4H-SiC [P63mc], Mg on Si's site next to Si on C's site, 4H polytype, charge +1, spin 1/2, on the hexagonal site of Si and the quasi-cubic site of C, about Cs symmetry, nucleus: Si with 3 C at 1.87 to 1.90 Å and 1 Si at 2.30 Å, 2.3 Å from the atom with the most spin
functional: r2SCAN on HSE06 geometries
remark: this charge is never the stable one
Voronoi spin population of the atom: 0.006 electrons

monoclinic hafnium oxide, vacancy-W pair (Va_O–W_Hf), charge -2, spin 1, on the O site with 3 Hf at a mean 2.08 Å, about C1 symmetry, nucleus: Hf with 7 O at 2.05 to 2.26 Å, 3.73 Å from the atom with the most spin
functional: DD-PBE0 on HSE06 geometries
remark: the ground state is unsure
Voronoi spin population of the atom: 0.010 electrons